Within PBE, the silver scandium fluoride AgScF4 (P4/mmm) (external pressure of 4 GPa) is found to have a calculated energy gap of 2.31 eV. BaHfGe2O7 (Imma) was studied in PBE0, where its calculated energy gap equals 4.66 eV. When Mg0.5Zn0.5O (alloy) is measured, the band gap is 4.5 eV (film). Within r2SCAN, ordered Mg0.5Zn0.5O (R-3m) (uniaxial [0001] strain of -1.5%) is found to have a calculated energy gap of 3.46 eV. Within LDA, ScAlB2N4 (P3m1) is found to have a calculated energy gap of 0.00 eV.